Computed values

r2SCAN predicts that ordered Ba₀.₅Sr₀.₅MnO₃ (P-6m2) (superlattice with a 1 + 1 repeat) has a heat of formation of -2.6 eV per atom. PBEsol gives Li2Ag4SnGe (P4/nmm) (2 + 2 superlattice) a heat of formation of -0.2 eV per atom. PET-OMat-S (machine-learned potential) predicts that TmFe₂Ge₂ (I4/mmm) (remark: doubtful: it relaxed to a cell whose proportions differ from the given one's by over 8%) has a heat of formation of -0.4 eV per atom. PET-MAD-S 1.6 (machine-learned potential) predicts that InBSb₂ (P-4m2) has a heat of formation of 0.3 eV per atom. PET-OMat-S (machine-learned potential) gives AgPb (P4/nmm) (superlattice with a 2 + 2 repeat) a heat of formation of 0.0 eV per atom. r2SCAN predicts that ScTaO4 (Cmmm) (remark: doubtful: it includes the strain energy of another functional's geometry) has a heat of formation of -3.5 eV per atom. PET-MAD-S 1.6 (machine-learned potential) gives Y₃Ge₂F (P-4m2) a heat of formation of -1.4 eV per atom. rev-vdW-DF2 predicts that a sheet of FeBr2 has a heat of formation of -0.6 eV per atom.